Q: What does PBEsol give for a neutral Ga-on-Cu antisite in CuZn2GaS4 (I-42m) (32-atom cell)?
A: The average nearest-neighbor outward relaxation at the defect site is 0.127 Å and the displacement d_max of the most displaced host atom is 0.324 Å.

Q: What does PBEsol give for Cd substituting for Au in Ti6IrAu (Pm-3) (1 in 4)?
A: The electronic DOS in a window of about ±0.4 eV centered on the Fermi energy is 1.193 states/eV per atom.

Q: What does PBEsol give for the (110) surface of AlInN2 (P4/mmm) (8.8 Å film)?
A: The surface energy is 0.74 J/m^2.

Task: estimate the PBEsol result for a N-for-S substitution (N_{S}) (site 4 of 8) in ordered Na0.75Li0.25S (P3m1) (N doping level: 12.5%).
Answer: lattice parameter a 4.285 Å, c-axis length 19.60 Å, average nearest-neighbor distance at the doped site 1.673 Å and ΔV_atom/V_atom -4.399 %

Q: What does MACE-MPA-0 (machine-learned potential) give for Al3As2Sb (Imm2)?
A: The Hill-averaged shear modulus GH is 30.44 GPa, the isotropic Young's modulus in the Voigt–Reuss–Hill (VRH) scheme is 79.46 GPa, the ν (Hill average) is 0.305, the Vickers hardness predicted by an empirical model is 4.596 GPa, the longitudinal sound velocity vl (polycrystalline) is 5.297 km/s and the speed of sound (shear waves, polycrystal) is 2.804 km/s.

Task: estimate the PBE result for a P-for-C substitution (P_{C}) (site 4 of 6) in NbSi5C6 (P3m1) (on 1 of 24 sublattice sites).
Answer: electronic DOS in a window of about ±0.4 eV centered on the Fermi energy 0.219 states/eV per atom

Q: What does r2SCAN give for a sheet of Cr2SbBr2I (Pmm2) (1 layer) (remark: doubtful)?
A: The electronic DOS in a window of about ±0.2 eV centered on the Fermi energy is 0.426 states/eV per atom.

Task: estimate the revPBE result for Zr12MnNiTe4 (P-62m) (remark: doubtful: it includes the strain energy of another functional's geometry).
Answer: formation energy from the elements -0.51 eV atom⁻¹